DFT results

1. surface reaction BOC(CH₃)(CHC(CH₃)(O))(ads) → acac(ads) + B(ads) on Ru(10-11), acac: acetylacetonate: r2SCAN+rVV10//rev-vdW-DF2 (remark: the same calculation in rev-vdW-DF2 missed its lab check; the barrier may be too low, as DFT didn't follow the whole path) activation barrier relative to the adsorbed reactant 0.97 eV
2. gaseous GeMe2F2⁺, doublet, cation of: difluorodimethylgermane: ωB97X-D3(BJ) ∠F–Ge–F 109 °
3. amorphous oxide with a metal composition of In:Ga:Zn = 4:2:3, O atom (bonded to 1 In, 1 Ga and 2 Zn; 2.95 Å from the defect) at an O vacancy holding one H (charge +1; as H on metal; the missing O was bonded to 2 In and 1 Ga; nearest metals Ga at 1.7 Å, In at 2.2 Å, In at 2.3 Å, Zn at 2.7 Å and Zn at 3.5 Å): HSE06 on r2SCAN geometries (remark: such values missed their lab check; a learned potential made the glass; the sign means little, as η is near 1) C_Q(¹⁷O) -4.06 MHz
4. clean Au(111) single-crystal surface, ordered monolayer of the thiol C6HF5S (R-SH → RS* + ½ H2, R = pentafluorophenyl), molecules packed at 2.75 per nm², 1 to a cell: r2SCAN+rVV10 on rev-vdW-DF2 geometries (remark: not checked against measurements; without the metal adatoms that real thiolates bind; without the herringbone reconstruction) energy change per molecule on reaction of the gas with the uncoated surface (negative if energy is released) -0.96 eV